Simulation summary

## As1 Ga27 N26 (F-43m, No. 216)
r²SCAN results
net moment: 0.00 μB/atom

## HfTa2P (Cmcm)
r²SCAN results
volume: 17.1 Å³/atom